compound	symmetry	system	method	result
Si5C	I-4m2	N substituting for C, 1 in 5	r²SCAN	a 3.595 angstrom; cell parameter along the c axis 15.26 angstrom; average distance from the dopant site to its 4 nearest neighbors 2.071 angstrom; per-atom volume change ΔV/V_0 -0.168 %
GeSi5C5Sn	No. 146	phosphorus incorporated on the silicon sublattice (site 2 of 3), 1 in 10	r²SCAN	a 5.722 angstrom; cell parameter along the c axis 16.08 angstrom; average distance from the dopant site to its 3 nearest neighbors 1.783 angstrom; per-atom volume change ΔV/V_0 0.089 %